Q: What does DFT (r2SCAN) give for Cs3CdVSe5 [C2/m, #12]?
A: The net magnetic moment is 0.00 μB/atom.

Task: estimate the r2SCAN+rVV10 result for Pd3InAs3 [P21, #4].
Answer: density 8.70 g/cm³, energy above competing phases 65 meV/atom, cohesive energy 3.97 eV/atom and states at Fermi level 0.34 per eV per atom

Q: What does DFT (r2SCAN) give for CaMgRh2O5 [Pnnm]?
A: The formation energy is -1.92 eV/atom.

Q: What does DFT (r2SCAN) give for Ba5C2F2 [C2/m]?
A: The density is 4.15 g/cm³, the cohesive energy is 4.33 eV/atom and the states at Fermi level is 0.33 per eV per atom.

Task: estimate the DFT (r2SCAN) result for Li22Cu4O13 [C2/m, #12].
Answer: volume 8.7 Å³/atom

Q: What does DFT (r2SCAN) give for the (110) surface plane of half-Heusler LiCaAs?
A: The ionization energy is 4.11 eV.

Q: What does DFT (r2SCAN) give for Rb2HgSn [Cmcm, #63]?
A: The volume is 41.9 Å³/atom.

Task: estimate the DFT (r2SCAN) result for GaTaO2 [Cmcm, #63].
Answer: volume 14.4 Å³/atom

Q: What does a learned potential, on a structure that the potential relaxed and DFT didn't give for KAgFeCrV2O9 [P21/m, #11]?
A: The volume by a learned potential, on a structure that it relaxed and DFT didn't is 15.75 Å³ per atom, the formation energy by a learned potential, on a structure that it relaxed and DFT didn't is -2.018 eV per atom and the energy above rivals by a learned potential, on a structure that it relaxed and DFT didn't is 73 meV per atom.

Task: estimate the r2SCAN+U result for BaNi2TiO6 [P1, #1].
Answer: volume 11.6 Å³/atom

Task: estimate the r2SCAN+rVV10 result for Cu5AlO3S [P-3m1, #164].
Answer: density 5.63 g/cm³, energy above competing phases 124 meV/atom and cohesive energy 4.66 eV/atom

Task: estimate the r2SCAN+rVV10 result for Ni2GaAlS5 [R3m].
Answer: largest atomic moment 1.33 μB and lead of parallel spins over the best other order -158 meV per magnetic atom

Task: estimate the r2SCAN+rVV10 result for Zr(CN2)2 [Pnnm, #58].
Answer: density 2.79 g/cm³, energy above competing phases 117 meV/atom and cohesive energy 6.36 eV/atom

Task: estimate the r2SCAN+rVV10 result for Zr3CO4 [Pnma, #62].
Answer: volume 11.1 Å³/atom

Task: estimate the DFT (r2SCAN) result for Ti5Co2GaC5 [P4/mmm, #123].
Answer: formation energy -0.74 eV/atom

Q: What does r2SCAN+rVV10 give for AuCAs [Pm]?
A: The volume is 16.3 Å³/atom.

Q: What does DFT (r2SCAN) give for K2IF [P4/nmm, #129]?
A: The formation energy is -2.31 eV/atom.

Q: What does DFT (r2SCAN) give for Ba3SrHf2Re2O12 [Pn-3m]?
A: The density is 8.59 g/cm³, the energy above competing phases is 33 meV/atom and the cohesive energy is 6.47 eV/atom.

Task: estimate the r2SCAN+rVV10 result for MoSe4 [P1, #1].
Answer: formation energy -0.42 eV/atom

Q: What does DFT (r2SCAN) give for ScSi3 [Imma]?
A: The volume is 18.0 Å³/atom.

Q: What does DFT (r2SCAN) give for Co3Ni3C [P-3m1] (remark: the magnetic order is undecided)?
A: The largest atomic moment is 2.00 μB, the magnetisation is 1.20 T, the size of the spin polarisation at Fermi level is 69 % and the lead of parallel spins over the best other order is 1 meV per magnetic atom.

Q: What does DFT (r2SCAN) give for Sr5O4 [Cmcm, #63]?
A: The formation energy is -2.62 eV/atom.

Q: What does r2SCAN+rVV10 give for the (10-13) surface of GaSnSb [P63/mmc]?
A: The work function is 4.64 eV.

When AlP (sphalerite, F-43m) is measured, the cohesive energy is 186.85 kcal/mol (heat of atomization from formation and evaporation heats). When AlP (zincblende, F-43m) is measured, the density is 2.42 g/cm³ (298 K).
Q: What does r2SCAN+rVV10 give for rock salt AlP [Fm-3m, #225]?
A: The density is 3.01 g/cm³, the cohesive energy is 4.03 eV/atom and the states at Fermi level is 0.303 per eV per atom.